Simulation summary

Crystal, System, Theory, Remark, Result
Mo(110) (clean surface), "3-hexyne adsorbed, 1.12 nm² cell", rev-vdW-DF2//r2SCAN+rVV10, this method missed its lab check on desorption, molecular adsorption energy (negative if bound) -4.14 eV
surface reaction C2H5* → CH3* + CH2* on the N termination of ε-phase TaN(10-11), -, rev-vdW-DF2, not checked against measurements, reaction energy (each species adsorbed separately) -0.38 eV
"breaking of the Si-O bond in a cluster model of SiO2, SiF3-OSiH3, on reaction with OH⁻ in the aqueous phase", "3 further explicit waters, etchant at 1 mol/L, associative path", DLPNO-CCSD(T)/CBS//B3LYP-D4 plus ωB97M-V/SMD solvation, this method missed its lab check; the change with temperature is unreliable, "log10 of the Eyring rate per bond in s⁻¹ (80 °C, 1 mol/L of etchant) 0.9"
CFC(O)O/Rh(211), -, rev-vdW-DF2, -, shortest bond from adsorbate O to surface Rh 2.09 Å; shortest bond from adsorbate C to surface Rh 2.01 Å; longest O-C bond length within the adsorbate 1.28 Å; C-C bond length within the adsorbate 1.52 Å; C-F bond length within the adsorbate 1.38 Å
isolated neutral Kr–Pd diatomic system, "lowest electronic state found, spin-unrestricted", scalar-relativistic MP2, unlike r2SCAN's, net number of unpaired spins (0.6 Å apart) 2
low quartz (silica), "hydrogen interstitial complexed with a fluorine-on-oxygen substitution (H_i–F_O), charge +1, spin 1/2, about C1 symmetry, nucleus: Si with 3 O at 1.57 to 1.59 Å and 1 F at 1.79 Å, 1.98 Å from the atom with the most spin", DD-PBE0 on HSE06 geometries, this charge is never the stable one, net spin on the atom (in its Voronoi cell) 0.014 electrons
pseudomorphic tantalum on rhodium (100), 1 monolayer, r2SCAN+rVV10, -, work function 5.07 eV; shortest distance from the first layer to substrate Rh 2.75 Å; Bader charge per atom of the first layer 0.47 e; magnitude of the top layer's Hirshfeld spin moment per atom 0.00 μB; top layer's d-band centre relative to the Fermi level 0.84 eV
"slab model of the tetragonal HfO2 (100) surface (P42/nmc, free-standing, 8 cation layers)", "indexed on a 3.6 × 3.6 × 5.2 Å cell, at -3% biaxial strain, bare", one-shot HSE06 on r2SCAN+rVV10 orbitals and geometries, "not checked against measurements; the film left that phase as it relaxed, and what it became depends on the search; the k-mesh can miss a band edge", ionisation energy (mean of both faces) 6.84 eV; electron affinity (mean of both faces) 1.89 eV; calculated band gap (counting any surface states) 4.95 eV
gaseous Ni(MeCp)(OH), name: hydroxo(methylcyclopentadienyl)nickel, r2SCAN-D4//ωB97X-D3(BJ), "the singlet is spin-contaminated, so the true gap is probably about twice this", electronic energy of the singlet relative to the triplet 0.38 eV
reaction SiH* → H* + Si* on Si-terminated C49-TiSi2(021) (axes a < c < b), -, rev-vdW-DF2, -, Si-H distance in the transition state (breaking bond) 2.14 Å; magnitude of the transition state's imaginary frequency (rigid slab) 139 cm-1; net Bader charge on the adsorbate in the transition state -0.37 e; zero-point correction to the forward barrier -0.07 eV
orthorhombic iridium monosilicide, "r2SCAN structure, axes b < a < c", LAK, the lattice has imaginary phonons at 295 K in one or more functionals, ballistic conductance per area (across the (111) plane) 0.567 ×10¹⁵ S/m²
gas-phase dissociative electron attachment e⁻ + APTES → CH3CH2OSi(O)(OCH2CH3)CH2CH2CH2NH2⁻ + C2H5, parent molecule: (3-aminopropyl)triethoxysilane, ωB97M-V//ωB97X-D3(BJ), not checked against measurements, thermochemical threshold energy at 0 K 0.45 eV
isolated neutral Ba atom, lowest spin-unrestricted state found, scalar-relativistic r2SCAN, -, net number of unpaired spins 0.00; highest occupied orbital energy -3.21 eV
gaseous OsO2, name: osmium dioxide, ωB97M-V without VV10//ωB97X-D3(BJ), -, dipole moment 1.99 D
SiMe3Cl adsorbed on bare anatase TiO2(101), "coverage 0.86 per nm², reacted: split into SiC3H9 (on O) and Cl (on Ti), 1 Si-Cl bond opened", RPBE-D3//r2SCAN+rVV10, not checked against measurements; other products may be lower, reactive adsorption energy from the gas (negative if exothermic) -1.17 eV
one H2 molecule on free-standing pristine monolayer 1H-TaS2, -, optB86b-vdW on rev-vdW-DF2 geometries, "r2SCAN+rVV10 missed its lab check on the few such cases measured; one such state, which may not be the lowest", energy relative to the free gas (dissociated and chemisorbed) -0.98 eV